DFT results

trigonal HgZnSTe in P3m1, No. 156 was studied in PET-OMat-S (machine-learned potential), where its elastic constant C44 equals 14.87 GPa, its isotropic Poisson ratio (VRH) equals 0.321, its polycrystalline longitudinal sound velocity equals 3.331 km s⁻¹, its vt (polycrystal) equals 1.711 km s⁻¹ and its Debye temperature from elastic constants equals 187.4 K. Within DFT (PBE), L12 ScPd3 (using the LuPd3 cell parameters) is found to have an elastic constant C44 of 65.22 GPa, an isotropic Poisson ratio (VRH) of 0.299, a polycrystalline longitudinal sound velocity of 4.439 km s⁻¹, a vt (polycrystal) of 2.377 km s⁻¹ and a Debye temperature from elastic constants of 306.5 K. Within SevenNet-0 (machine-learned potential), tetragonal Ba3HfO5 in I4/mcm, No. 140 is found to have an elastic constant C44 of 26.13 GPa. Within PET-OMat-S+D3(BJ) (machine-learned potential), rhombohedral Sb2Se3 in R-3m is found to have an elastic constant C44 of 24.03 GPa and an isotropic Poisson ratio (VRH) of 0.289. rhombohedral ZnSnN2 in R3m, No. 160 was studied in PBE+D3(BJ), where its elastic constant C44 equals 51.03 GPa. IrCu2 in P-3m1 was studied in PET-OMAD-S (machine-learned potential), where its elastic constant C44 equals 68.58 GPa, its isotropic Poisson ratio (VRH) equals 0.318, its polycrystalline longitudinal sound velocity equals 4.828 km s⁻¹, its vt (polycrystal) equals 2.496 km s⁻¹ and its Debye temperature from elastic constants equals 358.3 K. Within MACE-MPA-0 (machine-learned potential), rhombohedral RbLiBi2O6 in R3, No. 146 is found to have an elastic constant C44 of 39.07 GPa, an isotropic Poisson ratio (VRH) of 0.228, a polycrystalline longitudinal sound velocity of 4.036 km s⁻¹, a vt (polycrystal) of 2.395 km s⁻¹ and a Debye temperature from elastic constants of 320.6 K. tetragonal Sc3AlN4 in I4/mmm, No. 139 was studied in PET-MAD-S 1.6 (machine-learned potential), where its elastic constant C44 equals 185.4 GPa, its isotropic Poisson ratio (VRH) equals 0.181, its polycrystalline longitudinal sound velocity equals 10.13 km s⁻¹, its vt (polycrystal) equals 6.318 km s⁻¹ and its Debye temperature from elastic constants equals 942.8 K. Within MACE-MPA-0 (machine-learned potential), hexagonal TaCrAlC in P63mc, No. 186 is found to have an elastic constant C44 of 126.0 GPa, an isotropic Poisson ratio (VRH) of 0.250, a polycrystalline longitudinal sound velocity of 6.336 km s⁻¹, a vt (polycrystal) of 3.658 km s⁻¹ and a Debye temperature from elastic constants of 514.7 K. cubic Cs3Sr in Pm-3m, No. 221 (using the Rb3Sr cell parameters) was studied in r2SCAN meta-GGA, where its elastic constant C44 equals 3.48 GPa and its isotropic Poisson ratio (VRH) equals 0.334. CuAu-ordered Ga2PAs in P-4m2, No. 115 (using the Al2PAs cell parameters) was studied in GFN1-xTB (tight binding), where its elastic constant C44 equals 49.50 GPa, its isotropic Poisson ratio (VRH) equals 0.320, its polycrystalline longitudinal sound velocity equals 5.475 km s⁻¹, its vt (polycrystal) equals 2.815 km s⁻¹ and its Debye temperature from elastic constants equals 337.8 K. Within DFT (PBE), body-centered cubic Mo is found to have an elastic constant C44 of 104.1 GPa, an isotropic Poisson ratio (VRH) of 0.302, a polycrystalline longitudinal sound velocity of 6.525 km s⁻¹, a vt (polycrystal) of 3.478 km s⁻¹ and a Debye temperature from elastic constants of 460.3 K. When it is measured, the C44 is 110 GPa (single crystal, 293 K, ultrasonic), the Poisson's ratio is 0.293 (bcc, 298 K), the longitudinal speed of sound is 6250 m/s, or 6.25 km/s (bcc), the transverse speed of sound is 3505 m/s (293 K) and the Debye temperature is 380 K (approximate value). Within PET-OMAD-S+D3(BJ) (machine-learned potential), rhombohedral Al2TeSe in R3m, No. 160 is found to have an elastic constant C44 of 10.65 GPa and an isotropic Poisson ratio (VRH) of 0.270. Within PET-MAD-S 1.6 (machine-learned potential), In2GaAl2As5 in R3m is found to have an elastic constant C44 of 29.54 GPa. Within CHGNet 0.3.0 (machine-learned potential), tetragonal CaFeO2 in P4/mmm, No. 123 is found to have an elastic constant C44 of 15.82 GPa, an isotropic Poisson ratio (VRH) of 0.309, a polycrystalline longitudinal sound velocity of 5.646 km s⁻¹, a vt (polycrystal) of 2.966 km s⁻¹ and a Debye temperature from elastic constants of 421.3 K. hexagonal WN in P-6m2, No. 187 (using the NbN cell parameters) was studied in PET-OMat-S (machine-learned potential), where its elastic constant C44 equals 46.25 GPa. Within SevenNet-0 (machine-learned potential), tetragonal BaCaNb2O6 in P4/mmm, No. 123 is found to have an elastic constant C44 of 39.49 GPa. trigonal In5Ga3Te8 in P3m1, No. 156 was studied in MACE-MPA-0+D3(BJ) (machine-learned potential), where its elastic constant C44 equals 10.36 GPa and its isotropic Poisson ratio (VRH) equals 0.238. trigonal Se was studied in PET-MAD-S 1.6+D3(BJ) (machine-learned potential), where its elastic constant C44 equals 15.13 GPa, its isotropic Poisson ratio (VRH) equals 0.239, its polycrystalline longitudinal sound velocity equals 2.219 km s⁻¹, its vt (polycrystal) equals 1.300 km s⁻¹ and its Debye temperature from elastic constants equals 142.0 K. As measured, it has a C44 of 14.9 GPa (hexagonal, single crystal, 300 K), a Poisson's ratio of 0.27 (trigonal, isotropic value calculated from elastic data), a longitudinal speed of sound of 3350 m/s, or 3.35 km/s (293 K) and a Debye temperature of 153 K. As measured, Se (amorphous) has a transverse speed of sound of 0.96 km/s (290 K). tetragonal V6PtPd in P4/mmm, No. 123 was studied in MACE-MPA-0 (machine-learned potential), where its elastic constant C44 equals 85.52 GPa. trigonal SnSi3 in P3m1, No. 156 was studied in DFT (PBE), where its elastic constant C44 equals 36.28 GPa. MnWF6 in R-3 was studied in PET-OMat-S (machine-learned potential), where its elastic constant C44 equals 20.86 GPa. Within MEAM (force field), tetragonal MnFeCo3Ni3 in P-4m2, No. 115 is found to have an elastic constant C44 of 93.49 GPa, an isotropic Poisson ratio (VRH) of 0.326, a polycrystalline longitudinal sound velocity of 5.902 km s⁻¹, a vt (polycrystal) of 3.002 km s⁻¹ and a Debye temperature from elastic constants of 446.5 K. tetragonal InAgO in P4/mmm, No. 123 was studied in r²SCAN+rVV10, where its elastic constant C44 equals 5.97 GPa.